CdGe<sub>6</sub>Te<sub>7</sub> (space group R3m) / perturbation theory (r2SCAN) / high-frequency dielectric constant used as input to AMSET 31.4
Ge<sub>2</sub>Si<sub>2</sub>BrCl (space group P-3m1), temperature: 300, bands: hse06, carriers: electrons, doping: 19 / perturbation theory (r2SCAN) / high-frequency dielectric constant used as input to AMSET 7.2
Ag<sub>2</sub>In<sub>2</sub>Te<sub>3</sub>Se (space group C2) / perturbation theory (r2SCAN) / high-frequency dielectric constant used as input to AMSET 9.5
La<sub>3</sub>Au<sub>3</sub>Bi<sub>4</sub> (space group I-43d), temperature: 900, bands: hse06, carriers: holes, doping: 19 / perturbation theory (r2SCAN) / high-frequency dielectric constant used as input to AMSET 28.9
CuAsTe<sub>2</sub> (space group Pnma), temperature: 600, bands: hse06, carriers: holes, doping: 19 / perturbation theory (r2SCAN) / high-frequency dielectric constant used as input to AMSET 24.2
Cu3BO3 (space group R-3c), temperature: 600, bands: hse06, carriers: holes, doping: 19 / perturbation theory (r2SCAN+U) / high-frequency dielectric constant used as input to AMSET 4.8
Sn<sub>13</sub>Te<sub>10</sub>S<sub>3</sub> (space group R3), temperature: 300, bands: hse06, carriers: holes, doping: 19 / perturbation theory (r2SCAN) / high-frequency dielectric constant used as input to AMSET 34.5
Pb<sub>4</sub>AsP<sub>3</sub> (space group P-1) / perturbation theory (r2SCAN) / high-frequency dielectric constant used as input to AMSET 16.2
Sb<sub>2</sub>Te<sub>3</sub> (space group P6<sub>3</sub>mc), temperature: 600, bands: hse06, carriers: holes, doping: 19 / perturbation theory (r2SCAN) / high-frequency dielectric constant used as input to AMSET 33.1
Sc2Se3 (space group Fddd), temperature: 900, bands: hse06, carriers: electrons, doping: 19 / perturbation theory (r2SCAN) / high-frequency dielectric constant used as input to AMSET 8.4
Ag<sub>2</sub>InAlTe<sub>4</sub> (space group I-4), temperature: 900, bands: hse06, carriers: electrons, doping: 19 / perturbation theory (r2SCAN) / high-frequency dielectric constant used as input to AMSET 8.5
Ge<sub>2</sub>SeS (space group Pmc2<sub>1</sub>), temperature: 600, bands: hse06, carriers: holes, doping: 19 / perturbation theory (r2SCAN) / high-frequency dielectric constant used as input to AMSET 11.8
Te<sub>8</sub>S (space group C2), temperature: 300, bands: hse06, carriers: electrons, doping: 19 / perturbation theory (r2SCAN) / high-frequency dielectric constant used as input to AMSET 24.0
Cs2PdC2 (space group P-3m1), temperature: 600, bands: hse06, carriers: electrons, doping: 19 / perturbation theory (r2SCAN) / high-frequency dielectric constant used as input to AMSET 4.9
Si<sub>2</sub>Te<sub>3</sub> (space group C2), temperature: 600, bands: hse06, carriers: electrons, doping: 19 / perturbation theory (r2SCAN) / high-frequency dielectric constant used as input to AMSET 8.0
KSnSb (space group P6<sub>3</sub>mc), temperature: 600, bands: hse06, carriers: electrons, doping: 19 / perturbation theory (r2SCAN) / high-frequency dielectric constant used as input to AMSET 9.9
Ba3AlN3 (space group P21/c), temperature: 900, bands: hse06, carriers: holes, doping: 19 / perturbation theory (r2SCAN) / high-frequency dielectric constant used as input to AMSET 7.1
Li2BaGeSe4 (space group I-42m), temperature: 300, bands: hse06, carriers: holes, doping: 19 / perturbation theory (r2SCAN) / high-frequency dielectric constant used as input to AMSET 5.2
Ag<sub>2</sub>MgSnTe<sub>4</sub> (space group I-4), temperature: 300, bands: hse06, carriers: holes, doping: 19 / perturbation theory (r2SCAN) / high-frequency dielectric constant used as input to AMSET 9.4
Bi<sub>4</sub>Se<sub>3</sub>S<sub>3</sub> (space group Pmc2<sub>1</sub>) / perturbation theory (r2SCAN) / high-frequency dielectric constant used as input to AMSET 13.6
CuGaSeS (space group I212121) / perturbation theory (r2SCAN) / high-frequency dielectric constant used as input to AMSET 8.4
CuSbTeSe (space group Pnma), temperature: 600, bands: hse06, carriers: holes, doping: 19 / perturbation theory (r2SCAN) / high-frequency dielectric constant used as input to AMSET 16.1
TlLaSe<sub>2</sub> (space group R-3m), temperature: 600, bands: hse06, carriers: holes, doping: 19 / perturbation theory (r2SCAN) / high-frequency dielectric constant used as input to AMSET 7.0
AuS (space group P21/c), temperature: 600, bands: hse06, carriers: holes, doping: 19 / perturbation theory (r2SCAN) / high-frequency dielectric constant used as input to AMSET 15.6
MgZn2N2 (space group P-3m1) / perturbation theory (r2SCAN) / high-frequency dielectric constant used as input to AMSET 7.2
Li<sub>5</sub>SrMgBi<sub>3</sub> (space group R3m), temperature: 600, bands: hse06, carriers: electrons, doping: 19 / perturbation theory (r2SCAN) / high-frequency dielectric constant used as input to AMSET 11.0
CdZnSb<sub>2</sub> (space group Pca2<sub>1</sub>), temperature: 600, bands: hse06, carriers: electrons, doping: 19 / perturbation theory (r2SCAN) / high-frequency dielectric constant used as input to AMSET 21.5
Cu2HgSiTe4 (space group Pmn21), temperature: 600, bands: hse06, carriers: holes, doping: 19 / perturbation theory (r2SCAN) / high-frequency dielectric constant used as input to AMSET 12.2
Mg<sub>2</sub>As<sub>2</sub>Te<sub>2</sub>Se<sub>3</sub> (space group P-3m1), temperature: 600, bands: hse06, carriers: electrons, doping: 19 / perturbation theory (r2SCAN) / high-frequency dielectric constant used as input to AMSET 14.9
SnGeTe<sub>2</sub> (space group P2<sub>1</sub>/m) / perturbation theory (r2SCAN) / high-frequency dielectric constant used as input to AMSET 19.2
γ-Bi<sub>2</sub>MoO<sub>6</sub>, temperature: 900, bands: hse06, carriers: electrons, doping: 19 / perturbation theory (r2SCAN) / high-frequency dielectric constant used as input to AMSET 5.8
BiScGe<sub>2</sub>Te<sub>6</sub> (space group R3), temperature: 600, bands: hse06, carriers: electrons, doping: 19 / perturbation theory (r2SCAN) / high-frequency dielectric constant used as input to AMSET 11.9